DFT results

Within r2SCAN+rVV10, bis(cyclopentadienyl)ruthenium adsorbed on Mo(110) (clean surface) (1.12 nm² of surface per supercell) (remark: crowded by its periodic images; the adsorbed molecule has a nearly broken bond) is found to have a nearest-neighbor distance from the molecule's Ru to surface Mo of 2.43 angstrom, a nearest-neighbor distance from the molecule's C to surface Mo of 2.30 angstrom, a largest relative Ru–C bond length change (elongation) in the adsorbed molecule of 67 % and a total Bader charge of the adsorbed molecule of -1.82 e.